r²SCAN gives an N dangling bond (backed by two Si) with added H near the interface of Si3N4 on the polar faces of Al0.25Ga0.75N (2.6 Å into the amorphous Si3N4 from interface 2, the N face, (000-1), of Al0.25Ga0.75N against Si3N4) (remark: one site in one model; this method missed its lab check) a N–H bond length in charge state 0 of 1.021 Å, an ω_e of the N-H stretch, charge state 0 of 3331 cm^-1, an anharmonically corrected N-H stretching frequency, q = 0 of 3120 cm^-1, a harmonic ω(N-D) at charge state 0 of 2434 cm^-1 and an anharmonic stretch wavenumber of the N-D bond, charge 0 of 2321 cm^-1. r²SCAN gives an O vacancy with added NH near the interface of SiO2 on Si0.75Ge0.25(001) strained to Si (0.3 Å into the Si0.75Ge0.25 from interface 1) (remark: one site in one model; this method missed its lab check) a N–H bond length in charge state 0 of 1.016 Å, an ω_e of the N-H stretch, charge state 0 of 3515 cm^-1, an anharmonically corrected N-H stretching frequency, q = 0 of 3373 cm^-1, a harmonic ω(N-D) at charge state 0 of 2569 cm^-1 and an anharmonic stretch wavenumber of the N-D bond, charge 0 of 2492 cm^-1.